Simulation summary

HISS predicts that HfPdAgAl (space group F-43m) has an incompressibility of 150 GPa.
MACE-MPA-0 (machine-learned potential) gives Sr2OsBiO6 (space group R-3) an incompressibility of 123 GPa.